{"compound": "La14YAl", "space_group": "P4/mmm, tetragonal", "system": "neutral La-site vacancy (VLa) (site 1 of 5), 32-atom cell", "method": "r2SCAN", "average outward displacement of the defect's nearest neighbors [Å]": 0.004, "largest displacement of a host atom [Å]": 0.266}
{"compound": "Nb2GaC MAX phase", "space_group": "P63/mmc", "system": "Zn substituting for Ga, 1 in 8", "method": "TM", "N(E) within ~0.4 eV of EF [states/eV per atom]": 0.398}